When YTaO4 (space group I-4m2) is calculated with revTPSS, the computed widest band gap in the vicinity of the Fermi level is 2.616 eV and the computed energy gap between occupied and unoccupied states is 2.616 eV. Measurements on YTaO4 (phase not stated) find an optical gap of 5.2 eV (luminescence excitation spectrum).

When a neutral vacant Mg site in antifluorite Mg2Ge (24-atom supercell) is calculated with r²SCAN, the computed widest band gap in the vicinity of the Fermi level is 0.498 eV and the computed energy gap between occupied and unoccupied states is 0.000 eV. In the lab, undoped Mg2Ge (Fm-3m) shows a band gap of 0.55 eV (polycrystal, thermal gap, extrapolated to 0 K).

When the magnesium cadmium aluminum oxide MgCdAl4O8 (space group F-43m, No. 216) is calculated with PBEsol, the computed widest band gap in the vicinity of the Fermi level is 3.564 eV and the computed energy gap between occupied and unoccupied states is 3.564 eV.

When Se substituting for S (next to 3 Hf) in HfSnS4 (space group P-3m1) (1 in 16) is calculated with r2SCAN+rVV10, the computed widest band gap in the vicinity of the Fermi level is 1.091 eV and the computed energy gap between occupied and unoccupied states is 1.091 eV.

When the gallium aluminum arsenide Ga2AlAs3 (space group I-4m2, No. 119) (+1% biaxial strain in the (001) plane) is calculated with PBEsol, the computed widest band gap in the vicinity of the Fermi level is 0.415 eV and the computed energy gap between occupied and unoccupied states is 0.415 eV.

When a neutral vacant Zr site in a sheet of hafnium zirconium sulfide Hf2ZrS6 (36-atom supercell) is calculated with PBE, the computed widest band gap in the vicinity of the Fermi level is 1.212 eV and the computed energy gap between occupied and unoccupied states is 1.212 eV.

We ran r2SCAN+rVV10 on the calcium lead molybdenum oxide CaPbMo2O8 (space group I-4, No. 82) and found that its computed widest band gap in the vicinity of the Fermi level is 3.055 eV and its computed energy gap between occupied and unoccupied states is 3.055 eV.

When As on the O site (site 1 of 2) in magnesium zinc oxide Mg2ZnO3 (space group Immm, No. 71) (dopant: As, 16.7%) is calculated with PBE+D3(BJ) (remark: doubtful: the moment doesn't fit the electron count, so bands are partly filled on this k-mesh), the computed widest band gap in the vicinity of the Fermi level is 0.705 eV and the computed energy gap between occupied and unoccupied states is 0.000 eV.

We ran HSE06@PBE on the sodium zinc oxide Na2Zn2O3 (space group P43212, No. 96) and found that its computed widest band gap in the vicinity of the Fermi level is 3.016 eV and its computed energy gap between occupied and unoccupied states is 3.016 eV.

We ran HSE06@PBE on a neutral Si-on-Ge antisite defect (4-fold site) in SnGe4SiN8 (space group C2/m, No. 12) (28-atom supercell) and found that its computed widest band gap in the vicinity of the Fermi level is 2.404 eV and its computed energy gap between occupied and unoccupied states is 2.404 eV.

When Si on the Al site in gamma-HAlO2 (space group Cmc21, No. 36) (+0.8% equibiaxial strain parallel to (010), Si doping level 12.5%) is calculated with rev-vdW-DF2, the computed widest band gap in the vicinity of the Fermi level is 4.773 eV and the computed energy gap between occupied and unoccupied states is 0.000 eV.

We ran PBEsol on Si substituting for Al (site 2 of 2) in ScGaAl2O6 (space group R3) (1 in 8) and found that its computed widest band gap in the vicinity of the Fermi level is 4.397 eV and its computed energy gap between occupied and unoccupied states is 0.000 eV.

When a neutral vacant O site (site 1 of 3) in Sn3GeO8 (space group Immm, No. 71) (24-atom supercell) is calculated with HSE06@PBE, the computed widest band gap in the vicinity of the Fermi level is 1.714 eV and the computed energy gap between occupied and unoccupied states is 1.714 eV.

When GaB4P5 (space group Cm, No. 8) is calculated with r2SCAN+D3(BJ), the computed widest band gap in the vicinity of the Fermi level is 0.762 eV and the computed energy gap between occupied and unoccupied states is 0.762 eV.

We ran HSE06 on B2NAs (space group P-4m2, No. 115) and found that its computed widest band gap in the vicinity of the Fermi level is 0.687 eV and its computed energy gap between occupied and unoccupied states is 0.687 eV.

When a neutral vacant Se site (site 2 of 4) in indium gallium selenide In3GaSe4 (space group P3m1, No. 156) (32-atom supercell) is calculated with PBE+D3(BJ), the computed widest band gap in the vicinity of the Fermi level is 0.385 eV and the computed energy gap between occupied and unoccupied states is 0.385 eV.